With N12, we obtain for In4N3P (Cm) an enthalpy of formation of 0.23 eV/atom.

Calculations on MgHf2Ir3 (P4/mmm) with r2SCAN+D3(BJ)-ATM yield an enthalpy of formation of -0.88 eV/atom.

Calculations on AlB4Sb5 (R3m) with PET-OMat-S (machine-learned potential) yield an enthalpy of formation of 0.38 eV/atom.

With BLYP, we obtain for Fr2Li2ZnCuPo4 (C222) (remark: doubtful: it includes the strain energy of another functional's geometry) an enthalpy of formation of -0.65 eV/atom.

Calculations on BaPbBiTaO6 (Cm) with DFT (LDA) yield an enthalpy of formation of -2.51 eV/atom.

With DFT-PBEsol, we obtain for SrZnB2O5 (C2) an enthalpy of formation of -2.45 eV/atom.

With DFT-r2SCAN, we obtain for Ta4V2N3 (C2/m) an enthalpy of formation of -1.02 eV/atom.

With DFT (LDA), we obtain for MoWN (Pmmn) an enthalpy of formation of -0.50 eV/atom.